BaCaMnO4 in I4mm, +0.5% axial strain in the [001] direction by DFT-HSE06 (remark: doubtful) => electron effective mass m* 0.44 m_0
Si7C in Pm, pressure: 7.5 GPa by DFT-r2SCAN => unit-cell edge length a 5.927 Å, b 3.539 Å, lattice parameter c 6.206 Å, D_calc 2.661 g/cm^3, mean nearest-neighbour distance 2.097 Å, shortest C nearest-neighbour distance 1.908 Å
Sc4FePd in P4/mmm by BEEF-vdW => density of states N(E) averaged over approximately EF ± 0.2 eV 0.921 states/eV per atom
Tl2SeCl4Br2 in I4/mmm, biaxially strained by +3% in the (001) plane, cell otherwise fixed by SCAN => direction-averaged hole mass mh (harmonic mean) 2.106 m_0
Sc3Co2Zn in P4/mmm, spin-polarized, FM by DFT-HSE06 => density of states N(E) averaged over approximately EF ± 0.4 eV 0.422 states/eV per atom, near-EF spin polarization 33.65 %, maximum local spin moment 1.583 μB
LaBiO3 in P-3m1 by DFT-PBEsol => mean atomic volume 15.6 Å³/atom
Tl2TeCl4Br2 in I4/mmm by DFT-r2SCAN => mean atomic volume 30.5 Å³/atom
ScFeGe in I4/mmm, spins alternating (001) planes by DFT-PBEsol => unit-cell edge length a 3.872 Å, lattice parameter c 12.57 Å, D_calc 6.114 g/cm^3, mean nearest-neighbour distance 2.519 Å
CsKMg2BiSb in Aem2 by optPBE-vdW => formation energy per atom -0.58 eV atom⁻¹
AgAuCu3In in P-3m1, ordered, space group P-3m1, 100% unlike pairs by rev-vdW-DF2 (remark: doubtful: it includes the strain energy of another functional's geometry) => total-energy difference E − E(ordered P3m1) 4.247 meV atom⁻¹
MgPb4S5 in R-3m, -1% axial strain in the [11-20] direction by DFT-PBEsol => mean atomic volume 24.0 Å³/atom
LaAu3Al2 in P6/mmm by vdW-DF-cx => min. optical phonon freq. at Γ (imag. as negative) -27.20 cm-1
CuCoCl3I in P1 by SevenNet-l3i5 (machine-learned potential) => mean atomic volume 30.4 Å³/atom
rhodium dioxide in R-3m, using the CoO2 cell parameters by DFT (LDA) => density of states N(E) averaged over approximately EF ± 0.2 eV 1.155 states/eV per atom, Fermi-surface average of vF 1.436 10⁵ m/s, near-EF spin polarization -7.20 %, maximum local spin moment 0.237 μB
nitrous oxide in Pnma, pressure: 4 GPa by GAM (remark: doubtful) => direction-averaged hole mass mh (harmonic mean) 3.777 m_0
HfSSe in C2/m, pressure: 6 GPa by PET-OMat-S+D3(BJ) (machine-learned potential) => mean atomic volume 20.5 Å³/atom
C16H16N2Se4 in P-1 by r²SCAN+D3(BJ) (remark: doubtful) => electron effective mass m* 2.41 m_0
TiCoNi2 in P4/mmm, using the TiNi2Pd cell parameters by DFT-PBEsol => magnetic moment per atom 0.19 μB/atom
AgCdPS4 in I-4, using the NaCdPS4 cell parameters by WC => direction-averaged hole mass mh (harmonic mean) 1.002 m_0
LaOs2Zn2C in P4/mmm by DFT-HSE06 => density of states N(E) averaged over approximately EF ± 0.2 eV 0.415 states/eV per atom
NbCoGe in Pnma by LAK => density of states N(E) averaged over approximately EF ± 0.4 eV 0.488 states/eV per atom
Ti6NiAl in Pm-3, +1% biaxial strain in the (001) plane by PET-OMAD-S (machine-learned potential) => mean atomic volume 15.4 Å³/atom
HfZrS6 in Pm by HSE06+BSE => binding energy E_bind of the lowest momentum-direct exciton 0.312 eV
PbBi2HfO6 in R3 by MACE-MPA-0 (machine-learned potential) => mean atomic volume 16.3 Å³/atom